Computed values

With DFT-r2SCAN, we obtain for rhombohedral Hf₂AuAl₃ (space group R3̄m, no. 166) an interband ε2 (3 eV) of 13 and an interband ε2 (5 eV) of 13.
Calculations on delafossite PdRhO₂ with DFT-r2SCAN (remark: metallic, and in good metals electrons carry most of the heat) yield an electronic thermal conductivity by Wiedemann Franz at 300 K of 54 W/(m K), a bulk over shear modulus of 3.33, a longitudinal sound speed of 5.77 km/s, a transverse sound speed of 2.67 km/s, a mean sound speed of 3.01 km/s, a Debye temperature of 391 K and a minimum lattice thermal conductivity of 1.2 W/(m K).
With r2SCAN+rVV10, we obtain for monoclinic Ge₂SbTe₄ (space group C2/m, no. 12) a mean Bader charge (Ge) of 0.43 e, a mean Bader charge (Sb) of 0.58 e and a mean Bader charge (Te) of -0.36 e.
With DFT-r2SCAN, we obtain for monoclinic V₂Ni₈Ge (space group C2/m, no. 12) a field gradient Vzz (V) of 1.10 ×10²¹ V/m², a field gradient's asymmetry (V) of 0.20, a quadrupole coupling size (V) of 1.39 MHz, a highest NQR line (V) of 0.296 MHz, a field gradient Vzz (Ge) of 2.34 ×10²¹ V/m² and a field gradient's asymmetry (Ge) of 0.90.
Calculations on hexagonal Y₂Co₃Al₁₄ (space group P6₃/mmc, no. 194) with DFT-r2SCAN yield a mean interband ε2 from 800 to 2500 nm of 47.
With DFT-r2SCAN, we obtain for tetragonal ordered Zr₃In₀.₅Al₀.₅ (space group P4/mmm, no. 123) an electrons per atom (filled shells, Al 3p) of 2.4 and a band centre from the Fermi level (filled shells, Al 3p) of -2.24 eV.
With DFT-r2SCAN, we obtain for cubic CePuAl₄ (space group F4̄3m, no. 216) an absorption of a small sphere in water (400 to 700 nm) of 13 μm²/μm³ and an absorption of a small sphere in water (700 to 1350 nm) of 4.7 μm²/μm³.
With r2SCAN+rVV10, we obtain for rhombohedral InTi₄Te₈ (space group R3̄m, no. 166) a bulk modulus of 25 GPa.
Calculations on monoclinic Ca₄Ir₂Zn₃ (space group C2/m, no. 12) with DFT-r2SCAN yield a width of hyperbolic range of 0.00 eV and a mean interband ε2 from 800 to 2500 nm of 33.
Calculations on hexagonal Ti₆AlSi (space group P6̄m2, no. 187) with DFT-r2SCAN (remark: metallic, and in good metals electrons carry most of the heat) yield a bulk over shear modulus of 2.99, a longitudinal sound speed of 6.51 km/s, a transverse sound speed of 3.13 km/s, a mean sound speed of 3.52 km/s, a Debye temperature of 416 K and a minimum lattice thermal conductivity of 1.1 W/(m K).
Calculations on BaPtWO6 (space group P312) with DFT-r2SCAN yield a field gradient Vzz (Ba) of -10.2 ×10²¹ V/m², a field gradient's asymmetry (Ba) of 0.00, a quadrupole coupling size (Ba) of 58.2 MHz, a highest NQR line (Ba) of 29.1 MHz, a field gradient Vzz (W) of 14.6 ×10²¹ V/m² and a field gradient's asymmetry (W) of 0.00.
Calculations on rhombohedral K₄CdAs₂ (space group R3̄m, no. 166) with DFT-HSE06 yield a calculated least direct gap of 1.38 eV and a calculated band gap with spin-orbit coupling of 1.28 eV.
With r2SCAN+rVV10, we obtain for Cs2KScBr6 (space group Fm-3m) an electron effective mass of 3.20 m_e.
Calculations on CaLaPt4In2 (space group P-6m2) with DFT-r2SCAN yield a resistivity times mean free path along worst axis of 19.2 ×10⁻¹⁶ Ω m².
With DFT-r2SCAN, we obtain for trigonal CaPt(PO₄)₂ (space group P3̄, no. 147) an energy above hull of 62 meV/atom, a cohesive energy of 5.24 eV/atom, a density of 5.10 g/cm³ and a formation energy with spin-orbit coupling of -2.145 eV/atom.
Calculations on La2TiCuAs2O2 (space group P-4m2) with DFT-r2SCAN yield a log moment slope with log volume of 1.85 and a hydrostatic bulk modulus of 83.1 GPa.
With DFT-r2SCAN, we obtain for hexagonal La₃CoIn (space group P6₃/mmc, no. 194) a magnetic moment of 0.0 μB/atom.
Calculations on cubic YAuZnIn (space group F4̄3m, no. 216) with DFT-r2SCAN yield an elastic constant (C11) of 111 GPa, an elastic constant (C12) of 77.3 GPa and an elastic constant (C44) of 38.4 GPa.
With r2SCAN+rVV10, we obtain for C40H32N2O2 (space group C2) a mean Bader charge (C) of 0.05 e, a mean Bader charge (H) of 0.09 e, a mean Bader charge (O) of -1.24 e and a mean Bader charge (N) of -1.33 e.
With r2SCAN+rVV10, we obtain for rhombohedral SnBiAs₂ (space group R3m, no. 160) an interband ε2 (0.5 eV) of 24, an interband ε2 (0.75 eV) of 29, an interband ε2 (1 eV) of 32, an interband ε2 (1.25 eV) of 25, an interband ε2 (1.5 eV) of 21 and an interband ε2 (2 eV) of 25.
With r2SCAN+rVV10, we obtain for Ag2AuSnSe4 (space group I-42m) a mean Bader basin volume (Ag) of 22.9 Å³, a mean Bader basin volume (Au) of 26.6 Å³, a mean Bader basin volume (Sn) of 22.2 Å³ and a mean Bader basin volume (Se) of 29.3 Å³.
With DFT-HSE06, we obtain for orthorhombic BaH₂I (space group Amm2, no. 38) a calculated band gap of 4.1 eV.
Calculations on tetragonal ScMg₂ (space group I4/mmm, no. 139) with DFT-r2SCAN yield a quadrupole coupling size (Mg) of 1.12 MHz and a highest NQR line (Mg) of 0.337 MHz.
With r2SCAN+rVV10, we obtain for Tl2LaYSe4 (space group P2/m) a volume of 30 Å³/atom.